Calculated properties

Calculations on a surface Al atom (bonded to F and 3 O, and to C of the adsorbate; 1.4 Å below the adsorbate-free surface's top heavy atom) beside intact adsorbed AlEt3 on amorphous Al₂O₃ with a surface fluorine density of 7.2 nm⁻² (θ = 0.90 nm⁻²) with r2SCAN on r2SCAN+rVV10 geometries (remark: one small patch, and a learned potential made the glass; the surface is metastable, as it has a lower form; partly dissociated, with a bond stretched by over 18%; a bond of the surface opens) yield a ground-state Bader charge of Al of 2.48 e and a Bader atomic charge q(Al) in the core-hole final state, hole charge counted of 2.78 e.